1. Mn2Fe2Pt5Ni7 (P2): GGA-PBEsol average distance from Fe to its 12 nearest neighbors 2.596 Å, average distance from Mn to its 12 nearest neighbors 2.596 Å
2. Fe$_{2}$PtPdNi$_{8}$ (Pm): GGA-PBE average distance from Fe to its 12 nearest neighbors 2.540 Å
3. FeW$_{3}$Co$_{2}$Ni$_{2}$ (Cmm2): GGA-PBEsol average distance from Fe to its 12 nearest neighbors 2.580 Å
4. MnFe$_{3}$Pt$_{5}$Ni$_{7}$ (P2): GGA-PBEsol average distance from Fe to its 12 nearest neighbors 2.586 Å, average distance from Mn to its 12 nearest neighbors 2.623 Å